Simulation summary

HNMe2 adsorbed on chlorinated α-Al2O3(0001), with 5.1 terminal Cl and 5.1 bridging OH per nm², non-dissociative adsorption, θ = 0.73 nm⁻² by HSE06-D3//r2SCAN+rVV10 (remark: not checked against measurements; distant slab atoms move, so it may depend on the cell's size; at best metastable, as a reacted form is lower in r2SCAN+rVV10) -> adsorption energy, negative when adsorption is favourable -1.06 eV
AlN [P63mc], ordered alloy formed by replacing 1 out of every 8 N atoms with C, Al8N7C on the wurtzite lattice, uncharged Cm cell, tensile loading in the [0001] direction, other stresses held at zero by r2SCAN (remark: the structure may change to another form before the highest stress; the cell distorts with no load, and only one orientation of that was followed) -> transverse strain ε_[11-20] under an applied tensile strain of 5.9% -1.9 %, transverse strain ε_[11-20] under an applied tensile strain of 8.4% -2.2 %, transverse strain ε_[11-20] under an applied tensile strain of 10.9% -2.4 %, transverse strain ε_[11-20] under an applied tensile strain of 13.4% -2.5 %, transverse strain ε_[11-20] under an applied tensile strain of 15.9% -2.6 %
bare β-Ga2O3(010), ordered monolayer of the amine C18H39N (R-NH2 → RNH2*, R = octadecyl), 1.46 molecules per nm², 1 per cell by BEEF-vdW on rev-vdW-DF2 geometries (remark: not checked against measurements; the uncoated surface has a lower, rebuilt form) -> grafting energy per molecule from the vapour onto the ungrafted surface (favourable when negative) -2.91 eV
gas-phase abstraction reaction Rh(C5H4C2H5)(CO)2 + NH2 → Rh(cyclo[C(CH2CH2)CHCHCHCH])(CO)2 + NH3 by PBE0-D3(BJ)//ωB97X-D3(BJ) (remark: the same calculation in ωB97M-V missed its lab check on transition metals' reaction enthalpies) -> reaction enthalpy ΔHr (298 K) -25.8 kJ mol⁻¹
dangling bond on a Ge atom bound to three Si atoms in the vicinity of the unstrained Si0.75Ge0.25(001)–SiO2 interface, 0.5 Å into the Si0.75Ge0.25 from interface 2, total charge 0, reaction: Ge• + HF → Ge-F + H by RPBE + transition-state theory with a kT/h prefactor (remark: one path at one site in one model; not checked against measurements) -> log10(kf/s⁻¹) with zero-point energy correction at 125 °C -9.7, log10(kf/s⁻¹) with zero-point energy correction at 400 °C -0.2, log10(k_rev/s⁻¹) with zero-point energy correction at 125 °C 9.8, log10(k_rev/s⁻¹) with zero-point energy correction at 400 °C 11.3
O interstitial near the interfaces of HfO2 on SiO2 on Si(001), 0.8 Å from interface 1 into the Si, upper Si(001)–SiO2 interface, q = 0: bonded to 2 Si, q = -2: bonded to 2 Si by TASK (remark: one site in one model; the defect moves or rebonds away from this site; not converged with the cell's size; its depth differs with its charge; the same calculation in HSE06 missed its lab check) -> effective correlation energy U_eff at charge state -1 -9.10 eV
Re [P63/mmc], free-standing [2-1-10] NW (diameter 1.25 nm), 23 atoms/cell, 300 K, I ∥ wire axis by PBEsol + non-self-consistent spin-orbit coupling on rescaled r2SCAN geometries (remark: not checked against measurements) -> ballistic conductance 16.7 G₀, ballistic conductance per unit area 1.07 ×10¹⁵ S/m², Sharvin conductance per unit area relative to the bulk value 1.10, fraction of bulk conductivity at the same constant scattering time 0.855
Ni_i in amorphous Al2SiO5, charge state 0, averaged over the lowest-energy site in each cell by r2SCAN (remark: a learned potential made the glass) -> Bader charge on the Ni atom 0.03 e, N↑ − N↓ 0.0 μ_B
an N vacancy with added H near the interface of Si3N4 on the polar faces of GaN, 1.4 Å into the amorphous Si3N4 from interface 2, the N face, (000-1), of GaN against Si3N4 by HSE06 (remark: one site in one model; the passivant doesn't stay bonded at the defect; its depth differs with its charge; not checked against measurements) -> ΔE_rxn for passivation at EF = (EC + EV)/2 of GaN (molecular H2 reservoir, negative = exothermic) -1.88 eV
wurtzite GaN [P63mc], B on Ga's site next to Fe on Ga's site, charge 0, C1 symmetry, local vibrational mode: the 5th highest of 7, in a phonon gap by r2SCAN (remark: its lab check passed, but had no case like this) -> ν_harm 458 cm-1, harmonic local-mode frequency with boron-10 substituted for the defect's boron-11 atom 462 cm-1
TaSi2 [P6222], vacancy-mediated Ca diffusion, Si sublattice, paired with V_Si, rich limits at the elemental references or the onset of spontaneous vacancy formation, other compounds not considered by optB86b-vdW on r2SCAN geometries (remark: the same calculation in r2SCAN missed its lab check; diffusion in real samples may be far faster) -> activation energy of diffusion with equilibrium vacancies, Ta-rich 1.91 eV, activation energy of diffusion with equilibrium vacancies, Si-rich 2.59 eV
4H-SiC [P63mc], complex formed by substitutional vanadium on the Si site and substitutional P on the C site, 4H polytype, charge +1, spin 1/2, on the quasi-cubic site of C and the quasi-cubic site of Si, about Cs symmetry, nucleus: Si with 4 C at 1.86 to 1.89 Å, 3.22 Å from the atom with the most spin, mean of 2 alike by HSE06 -> Voronoi spin population of the atom 0.004 electrons, spin-up minus spin-down s occupation in the atom's PAW sphere 0.001 electrons, p-projected spin magnetization within the atom's PAW sphere 0.002 electrons
TaF5 on the 2×1 reconstructed Si(100) surface terminated by one Cl per dimer atom, coverage 0.85 per nm², reacted: TaF5Cl (with Cl from the surface, on Si) by ωB97M-V//r2SCAN+rVV10 (remark: not checked against measurements; counts from the monomer, though the vapour can be largely dimers; other products may be lower) -> ΔE_ads, reactive, from the gas phase (exothermic < 0) -0.46 eV
bare GaAs(110), etch step (*AsH)(*Br)2GaBr → the surface without it + GaBr3(g) (GaBr3 leaving; once the site has reacted with 3 HBr), 1.35 nm² cell by HSE06-D3(BJ)//r2SCAN+rVV10 (remark: not checked against measurements) -> reaction energy ΔE with the products at infinite separation 1.72 eV
bixbyite In2O3 [Ia-3], N on O's site next to W on In's site, charge +2, C1 symmetry, local vibrational mode: the 2nd highest of 6, mostly of atoms other than the defect's N by r2SCAN (remark: its lab check passed, but had no case like this) -> isotopic shift in harmonic frequency on replacing the defect's ¹⁴N with ¹⁵N -1.2 cm-1
the aqueous cleavage of the Si-O bond of Si(OH)3-OSiH3 (a cluster model of SiO2) by acid hydrolysis with H3O⁺, 6 further explicit waters, etchant at 1 mol/L, associative path by ωB97M-V/C-PCM//B3LYP-D4 (remark: this method missed its lab check; the change with temperature is unreliable; probably too high, as the hydronium must stay beside the bond) -> log10 of the pseudo-first-order Eyring rate constant per bond in s⁻¹ at 80 °C and 1 mol/L etchant 0.0, log10 of the pseudo-first-order Eyring rate constant per bond in s⁻¹ at 160 °C and 1 mol/L etchant 0.5